Computed values

SiC (space group P63mc, No. 186), P_Si at the Si core of the vacancy-type Frank partial dislocation, 4H, 1/4[0001] Burgers vector, ⟨11-20⟩ line, (0001) fault, lowest core configuration found, one defect per 12.3 Å of dislocation line
functional: dielectric-dependent r2SCAN hybrid on r2SCAN geometries
remark: the same calculation in r2SCAN missed its lab check in Si
segregation energy to the dislocation for charge state +1, sign chosen so that positive means attraction: 0.78 eV